1. initially bare Cu(110), then modified (added N: 8.4 per nm²), recoil ejection of N from the surface, kick along the outward normal to the N atom, which has 4 N-Cu bonds to the surface and is outermost, 0.72 nm² cell at 0 K, one trajectory after a recoil of 6.308 eV: r2SCAN molecular dynamics elevation of N relative to its starting height at an elapsed time of 81.39 fs 3.56 Å